r2SCAN+rVV10 run on monoclinic C3H7ClOSn (space group P21/c) finished: n(Sn 5s) per atom summed over filled states = 1.7, centre of gravity of the occupied Sn 5s states with respect to the top of the valence band = -4.04 eV, n(Sn 5p) per atom summed over filled states = 1.2, centre of gravity of the occupied Sn 5p states with respect to the top of the valence band = -2.56 eV, n(H 1s) per atom summed over filled states = 0.7, centre of gravity of the occupied H 1s states with respect to the top of the valence band = -4.76 eV
r2SCAN run on cubic Ni2NbIn (space group Fm-3m) finished: n(In 5p) per atom summed over filled states = 2.6, occupied In 5p band centre relative to EF = -3.57 eV